{"formula": "amorphous Ta2O5 network", "case": "reaction Ta-O + HCl → Ta-Cl + H-O of one molecule with one Ta-O bond, at one 1.89 Å bond picked for a low transition state, with the attacked Ta bonded to 5 O, and the leaving O to 2 Ta at an angle of 160° to the bond, in the product", "xc": "r²SCAN+rVV10", "remark": "a learned potential made the glass; the attacked bond doesn't fully break", "Bader atomic charge Q of the attacked tantalum centre [e]": 2.92, "atoms-in-molecules (AIM) net charge of the leaving oxygen [e]": -1.26, "Bader charge of the molecule-derived Cl [e]": -0.63, "net Bader charge on the transferring H [e]": 0.65}
{"formula": "amorphous InGaZnO4 with a surface OH density of 6.9 nm⁻²", "case": "band of the bend of OH bonded to Ga and Hf (the lower in wavenumber of 2 such; one mode per cell) at the reacting site after the step O-H* + HfCl4 → O-HfCl3* + HCl, 1.2 nm² cell", "xc": "r²SCAN+rVV10", "remark": "not checked against measurements; one small patch, and a learned potential made the glass; the product may have lower forms", "IR band intensity per simulation cell (electric field along the surface normal) [km/mol]": 7.1}
{"formula": "4H-SiC", "sg": "P63mc", "case": "S–C complex (S_{C}–C_{Si}), 4H polytype, charge +1, spin 1/2, on the hexagonal site of C and the quasi-cubic site of Si, about Cs symmetry, nucleus: C with 3 C at 1.56 to 1.58 Å, part of the defect and with the most spin", "xc": "r²SCAN on HSE06 geometries", "remark": "in a test radical the isotropic part was over 25% off the all-electron value", "isotropic ¹³C hyperfine coupling constant [MHz]": 160, "anisotropic ¹³C HFC A_aniso (A∥ = A_iso + 2A_aniso) [MHz]": 63.7}
{"formula": "cyclo[CCCH2CH2CCCH2CH2]_ad + O_ad → cyclo[CCCH2CH2CCCH2CH]_ad + OH_ad on the (100) surface of Ir", "xc": "harmonic transition-state theory on rev-vdW-DF2", "remark": "this method missed its lab check on barriers", "log10 of the forward rate constant in site⁻¹ s⁻¹ at 200 °C and unit coverages": 3.6, "log10 of the forward rate constant in site⁻¹ s⁻¹ at 300 °C and unit coverages": 5.3, "log10 of the forward rate constant in site⁻¹ s⁻¹ at 400 °C and unit coverages": 6.4, "log10 of the backward rate constant in site⁻¹ s⁻¹ at 300 °C and unit coverages": 3.5}
{"formula": "a single Fe adatom on Mo(211)", "xc": "r²SCAN+rVV10", "remark": "this method missed its lab check on metal adatoms; the slab's magnetism may be an artefact", "ΔE_ads from the free atom (negative = exothermic) [eV]": -4.592}
{"formula": "OH-terminated α-cristobalite SiO2(101) with 4.9 single Si-OH groups per nm²", "case": "band of the O-H stretch of OH bonded to Al (one mode per cell) at the reacting site after the step Al-O-H* + HfCl4 → Al-O-HfCl3* + HCl (earlier: AlMe3 monomer binds at O-H and loses Me as CH4, then H2O replaces the grafted group's Me with OH, releasing CH4 (twice)), 1.6 nm² cell", "xc": "rev-vdW-DF2", "remark": "the product may have lower forms", "average bond length for the stretching mode [Å]": 0.967}
{"formula": "fully NH-covered TiN(111), with NH on the N sites that continue the bulk lattice", "case": "surface Ti atom (bonded to 3 N, and to 3 O of the adsorbate; 1.0 Å above the adsorbate-free surface's top heavy atom) beside intact adsorbed O3, coverage 1.08 per nm²", "xc": "PBEsol ΔSCF on r²SCAN+rVV10 geometries", "remark": "its lab check passed, but had no case like this; an idealized termination; its calibration, in a metal, may not carry over; at best metastable, as a reacted form is lower; a bond of the surface opens", "BE(Ti 2p3/2) relative to the Fermi edge with single-line experimental calibration [eV]": 455.61}
{"formula": "MoC", "sg": "P-6m2", "case": "substitutional Ir impurity at the Mo site (Ir_{Mo}), rich limits set by the pure elements or spontaneous vacancies, ignoring other compounds", "xc": "optB86b-vdW on r²SCAN geometries", "remark": "not checked against measurements", "solution energy of Ir under Mo-rich conditions, relative to bulk Ir [eV]": 1.54, "solution energy of Ir under C-rich conditions, relative to bulk Ir [eV]": 1.09}
{"formula": "pristine (110) surface of rutile SnO2", "case": "ordered monolayer of the sulfonic acid C6H6O3S (R-SO3H → RSO3* + H*, R = phenyl, H* on a surface anion)", "xc": "optB88-vdW on rev-vdW-DF2 geometries", "remark": "not checked against measurements; sensitive to the slab's thickness; a small difference, which magnifies errors; at one density or more, not every molecule is bonded to the surface", "ΔE per added molecule (3.11 → 4.66 molecules/nm², ΔE < 0 favorable) [eV]": -1.1}
{"formula": "aqueous conversion of [Co(C6H6NO6)(H2O)2]⁻ (distorted octahedral, quartet, ligand bound by 1 amine N and 3 carboxyl O) to [Co(C6H6NO6)(H2O)]⁻ (trigonal bipyramidal, quartet, ligand bound by 1 amine N and 3 carboxyl O)", "case": "balanced by liquid water; ligand, in any protonation state: nitrilotriacetate", "xc": "PBE0-D3(BJ)/SMD//B3LYP-D4 with no outer waters", "remark": "not checked against measurements", "standard-state Gibbs free energy change (25 °C) [kJ/mol]": -11.5}
{"formula": "reaction Mo(N(CH3)2)4* → Mo(N(CH3)2)3* + N(CH3)2* on Si-terminated tetragonal MoSi2(112) precovered with 19.4 Mo per nm²", "case": "1.65 nm² cell", "xc": "harmonic transition-state theory on rev-vdW-DF2", "remark": "this method missed its lab check on clean surfaces' barriers; may be too fast, as any rise to the separated fragments isn't counted", "log10(k1/s⁻¹), forward step, T = 200 °C": 9.5, "log10(k1/s⁻¹), forward step, T = 300 °C": 10.1, "log10(k1/s⁻¹), forward step, T = 400 °C": 10.5, "reactive sticking coefficient at 300 °C (log10)": 0.0}
{"formula": "bare tetragonal SrTiO3(001), TiO2-ended", "case": "ordered monolayer of the amine C18H39N (R-NH2 → RNH2*, R = octadecyl), 4.95 molecules per nm², 3 per cell", "xc": "BEEF-vdW on rev-vdW-DF2 geometries", "remark": "this kind of calculation missed its lab check; such changes were mostly too negative", "coating-induced vacuum level shift without band bending [eV]": -2.67}
{"formula": "amorphous HfO2 with 6.7 OH per nm²", "case": "C atom (in C5H9O2; bonded to 3 H and C; one of 3 alike) of reacted tBuCOOH (split into C5H9O2 (on Hf) and H (on O)), coverage 0.84 per nm²", "xc": "HSE06 ΔSCF on r²SCAN+rVV10 geometries", "remark": "not checked against measurements; one small patch, and a learned potential made the glass; other products may be lower", "core-level C 1s binding-energy shift (relative to C bonded to 3 H and C in gaseous tBuCOOH, a mean over 3 such atoms) [eV]": -0.66}
{"formula": "amorphous form of Ga2O3", "case": "Ga atom (bonded to 4 O; 3.96 Å from the defect) at an O vacancy (charge +2; the missing O was bonded to 3 Ga; nearest metals Ga at 1.7 Å, Ga at 2.0 Å, Ga at 2.8 Å, Ga at 3.3 Å and Ga at 3.3 Å)", "xc": "LAK on r²SCAN geometries", "remark": "such values missed their lab check; a learned potential made the glass; includes a lasting rearrangement of the glass; the sign means little, as η is near 1", "⁷¹Ga C_Q [MHz]": 16.3}
{"formula": "sphalerite-type AlN with Mg and Zr occupying 12.5% and 12.5% of the cation sublattice, respectively", "case": "stress-free, one quasi-random Al36Mg6Zr6N48 cell", "xc": "HSE06 on r²SCAN+rVV10 geometries", "remark": "not checked against measurements", "valence-band maximum relative to that of the wurtzite phase, aligned at the anions [eV]": -0.27, "shift of the conduction band minimum from its wurtzite-phase value, referenced to the anions [eV]": -0.55}
{"formula": "ordered Mg0.75Cd0.25Te", "sg": "P-43m", "case": "substitutional Au impurity at the Mg site (Au_{Mg}), an ordered alloy, with chemical potentials relative to the elements of 0 eV for Au and 0 eV for Mg", "xc": "r²SCAN+rVV10 with HSE06 band edges", "remark": "not checked against measurements", "energy of formation for net charge +2 with the electron chemical potential at the VBM [eV]": 2.85, "energy of formation for net charge +1 with the electron chemical potential at the VBM [eV]": 2.74, "energy of formation for net charge -1 with the electron chemical potential at the VBM [eV]": 4.13, "energy of defect formation with the Fermi level at the gap centre [eV]": 2.76}